When the complex formed by interstitial O and Zr on the Hf site in HfO₂ in Pca2₁ (charge 0, at a 3-fold site of O, C1 symmetry, local vibrational mode: the only one, mainly a stretch of O-O) is calculated with r²SCAN (remark: its lab check passed, but had no case like this), the Δω_harm (¹⁶O → ¹⁸O at the defect O) is -28.5 cm⁻¹ and the harmonic mode shift Δν upon ¹⁸O labeling of one ¹⁶O site 1.45 Å away from the defect O is -23.2 cm⁻¹. We ran r²SCAN on the complex formed by Si on the Ga site and Sc on the Ga site in alpha-GaN (charge +1, C1 symmetry, local vibrational mode: the 3rd highest of 7, mainly a stretch of N-Si) (remark: may lie within the host's longitudinal optical band) and found that its Δω_harm (²⁸Si→³⁰Si at defect Si) is -3.7 cm⁻¹ and its harmonic ¹⁴N → ¹⁵N isotope shift for an N atom 1.78 Å from the defect Si atom is -14.1 cm⁻¹. We ran r²SCAN on Ca on Y's site next to Si on Y's site in cubic Y2O3 in Ia-3 (charge 0, C1 symmetry, local vibrational mode: the highest of 4, mainly a stretch of O-Si) (remark: its lab check passed, but had no case like this) and found that its Δω_harm (²⁸Si→³⁰Si at defect Si) is -12.7 cm⁻¹ and its ¹⁶O → ¹⁸O isotope shift of the harmonic frequency for an O atom 1.67 Å from the defect Si atom is -14.3 cm⁻¹. When the complex formed by B on the Si site and B on the Si site in 3C-SiC in F4̄3m (3C polytype, charge 0, Cs symmetry, local vibrational mode: the 3rd highest of 4, mostly of atoms other than the defect's B and B, in a phonon gap) is calculated with r²SCAN (remark: its lab check passed, but had no case like this), the harmonic isotope shift for ¹¹B → ¹⁰B at both B atoms of the defect is 2.1 cm⁻¹. When the complex formed by O on the As site and B on the Ga site in zinc-blende GaAs in F4̄3m (charge -1, Cs symmetry, local vibrational mode: the highest of 4, mainly a stretch of O-B) is calculated with r²SCAN, the harmonic vibrational frequency shift on substituting ¹⁰B for the defect's ¹¹B is 39.1 cm⁻¹ and the Δω_harm (¹⁶O → ¹⁸O at the defect O) is -29.4 cm⁻¹. We ran r²SCAN on the complex formed by antisite Si on the Hf sublattice and antisite Si on the Hf sublattice in hafnon (HfSiO₄) (charge +2, C1 symmetry, local vibrational mode: the 3rd highest of 4 found about its light atoms, in a phonon gap) (remark: its lab check passed, but had no case like this; further local modes may be missing) and found that its isotopic shift of the harmonic frequency on replacing both ²⁸Si atoms of the defect with ³⁰Si is -5.4 cm⁻¹. When Na on Zn's site next to S on O's site in wurtzite ZnO in P63mc (charge +3, C1 but nearly Cs symmetry, local vibrational mode: the 4th highest of 6 found about its light atoms, mostly of atoms other than the defect's S, in a phonon gap) is calculated with r²SCAN (remark: its lab check passed, but had no case like this; further local modes may be missing), the harmonic isotopic shift on replacing a nearby ¹⁶O with ¹⁸O is -8.9 cm⁻¹. When the complex formed by a H interstitial and F on the O site in wurtzite BeO in P6₃mc (charge 0, Cs symmetry, local vibrational mode: the highest of 3, an asymmetric Be-H-Be stretch) is calculated with r²SCAN (remark: rough, as the stretch pulls hard on its neighbours), the deuterium isotopic shift Δν in the harmonic approximation (D substituted for the defect H) is -683.7 cm⁻¹ and the harmonic isotopic frequency ratio ω_H/ω_D (D substituted for the H atom of the defect) is 1.389. We ran r²SCAN on the complex formed by a vacant O site and P on the Ge site in alpha-quartz GeO₂ (charge -1, C1 symmetry, local vibrational mode: the highest of 7, mainly a stretch of O-P) (remark: its lab check passed, but had no case like this) and found that its ¹⁶O → ¹⁸O isotope shift of the harmonic frequency for an O atom 1.48 Å from the defect P atom is -37.1 cm⁻¹.